DFT results

triclinic Cs12Zn5GeSe12 (010) (space group P1, No. 1), same facet, different termination by r2SCAN+rVV10 → surface energy σ 0.22 J/m^2
Hg10GeTcSe4S8 (space group P1), (11-2) surface by r2SCAN+rVV10 → surface energy σ 0.35 J/m^2